First-principles data

When the reaction SiHCl* → Si* + HCl(g) (elimination from an adsorbed fragment; the group's Cl leaves with one of its own H atoms) bridging the two atoms of one dimer (Si and Si) on otherwise H-covered Si(001)-2×1 (2.36 nm² cell) is calculated with r2SCAN+rVV10, the d(Cl–H) at the TS (bond formed) is 1.45 Å, the d(Si–Cl) at the TS (bond cleaved) is 2.63 Å, the d(Si–H) at the TS (bond cleaved) is 1.79 Å and the minimum possible magnitude of the imaginary frequency at the saddle point is 419 1/cm.